Simulation summary

Crystal, Symmetry, Functional, Remark, Energy of mixing from CsKZn2Sb2 and CsKZn2P2 in the P-3m1 structure [meV/atom]
ordered Cs0.5K0.5ZnSb0.5P0.5, C2/m, HSE06, doubtful: it includes the strain energy of another functional's geometry, 20.82